TiSn4S8Se2 (C2/m), sheet, 1 layer; rev-vdW-DF2; heat of formation -0.55 eV atom⁻¹
GeSSe (Pmm2); rVV10 (remark: doubtful: it relaxed to a cell whose proportions differ from the given one's by over 8%; without LO-TO splitting); highest optical phonon frequency at Γ 379 cm^-1
LiCdI3 (C2/m); HSE06+D3; calculated band gap 3.63 eV
MnCu3Al4 (P4/mmm), (110) surface, 4.1 Å film; HSE06; calculated band gap 0.00 eV
CeMo2CSi2 (P4/mmm), Si-site Al (AlSi), 1 in 8; GGA-PBEsol; mean density of states in a window of roughly ±0.4 eV centred on EF 1.267 states/eV per atom
InAl2Sb3 (C2), (100) surface, 6.7 Å film; MS-PBEl; electron affinity χ 4.57 eV
B4CO4 (I-4), (110) surface, 12.1 Å film; HSE06; electron affinity χ 2.25 eV
La2FeAlC (P4/mmm); r²SCAN; second-order elastic constant C13 16.55 GPa; second-order elastic constant C33 122.0 GPa; second-order elastic constant C44 37.90 GPa; largest on-site spin moment 2.047 μ_B; Poisson's ratio (Voigt–Reuss–Hill average) 0.244; aggregate compressional wave velocity VP 4.295 km/s
FePd8 (I4/mmm), neutral Pd vacancy defect (VPd) (next to 1 Fe and 11 Pd), 27-atom cell; HSE06 (remark: doubtful); total spin moment ms of the cell 18.85 μ_B
Zr3Au2In (P4/mmm), (110) surface, 8.7 Å film; HSEsol (remark: doubtful: it includes the strain energy of another functional's geometry); surface energy σ 1.60 J/m^2
MnRh2Ga (Fm-3m), (110) surface, 8.4 Å film; LDA; mean density of states in a window of roughly ±0.2 eV centred on EF 0.910 states/eV per atom; spin polarization ratio near the Fermi energy 44.28 %; largest on-site spin moment 3.945 μ_B
Pt4CuGa (C2/m), (100) surface, 22.0 Å film; HSE06; work function 5.62 eV
CoNi2Se4 (C2/m), (001) surface, 15.9 Å film; PET-MAD-S 1.6 (machine-learned potential); surface energy σ 0.99 J/m^2
Ca8BiSbTe4Br2 (C222); r²SCAN+D4 (remark: doubtful: it includes the strain energy of another functional's geometry); heat of formation -1.76 eV atom⁻¹
La3Ag2Al7 (R-3m), Ag-site Pb (PbAg), 1 in 8; GGA-PBEsol; substitution energy 1.25 eV
Cs3KNa2P3H3 (R3); HSE06; volume 29.3 A^3/atom
RbNiInCl6 (P312), (11-20) surface, 12.7 Å film; r²SCAN; surface energy σ 0.23 J/m^2
orthorhombic antiperovskite Sr3SiO, (100) surface, 10.6 Å film; SevenNet-l3i5+D3(BJ) (machine-learned potential); surface energy σ 0.57 J/m^2
ZrTe2 (R-3m), nanosheet, 2 layers; HSE06+D3(BJ); mean density of states in a window of roughly ±0.2 eV centred on EF 0.151 states/eV per atom
In4Ga3AlSe8 (P-42m), Cd substituting for In, 1 in 8; HSE06 (remark: doubtful: it includes the strain energy of another functional's geometry); substitution energy 0.49 eV
Zr2RuZn (P4/mmm), (110) surface, 6.9 Å film; GGA-PBEsol; surface energy σ 1.86 J/m^2
MgHf2Ga9 (P4/mmm); HSE06; mean density of states in a window of roughly ±0.4 eV centred on EF 0.339 states/eV per atom
V2ReMoS8 (Pmm2), neutral Mo antisite on the vanadium site (Mo_V) (site 1 of 2), 24-atom cell, from the pure elements; TM (remark: doubtful: it includes the strain energy of another functional's geometry); defect formation energy -0.07 eV
HfPt3S8 (C2/m), sheet, 2 layers; HSE06+D3; calculated band gap 1.84 eV